DFT results

Compound & System & Theory & Remark & log10 of the equilibrium site occupancy (fraction of sites) by the intact molecule at 250 °C, neglecting reactions \\
\hline
methylated amorphous SiO$_2$ with 2.8 × 10¹⁴ Si-CH$_3$/cm² and 1.4 × 10¹⁴ OH/cm² (SiOCH model) & SiH3(NSi2H6) adsorbed, lateral cell area 1.45 nm², under 10 Pa of gas & transition-state theory on r2SCAN+rVV10 & not checked against measurements; one patch of a glass that a learned potential made; the slab may have a lower form & -8.3 \\